First-principles data

an optimally tuned hybrid (PBE-based) run on ZnGeN2 [No. 122] finished: optimally tuned αSR = 21.2 %, spread of the Wannier function used for tuning = 1.46 Å²
an optimally tuned hybrid (PBE-based) run on ordered CaSe0.25S0.75 [No. 13] finished: optimally tuned αSR = 36.9 %, spread of the Wannier function used for tuning = 2.09 Å²
an optimally tuned hybrid (PBE-based) run on dolomite-type SrMg(CO3)2 finished: optimally tuned αSR = 36.5 %, spread of the Wannier function used for tuning = 1.64 Å²
an optimally tuned hybrid (PBE-based) run on LuBiSe3 [C2/m] finished: optimally tuned αSR = 31.8 %, spread of the Wannier function used for tuning = 2.47 Å²